crystal  space group  case  functional  remark  result
Ti3CoLi2O8  #166  -  PBE+U  -  net magnetic moment 0.00 μB/atom
pyrite-type CdS2  -  +1% [111] uniaxial strain  optB88-vdW  -  energy relative to the unstrained cell 0.437 meV/atom; uniaxial stress, positive in tension 0.650 GPa
Ru2LaKO6  #123  (100) in-plane biaxial strain of -1%  GGA-PBEsol  -  volume 11.8 Å³/atom
ordered MoS1.5Se0.5  -  sheet, isotropic in-plane strain of +1%  SCAN  doubtful  ionization energy 6.15 eV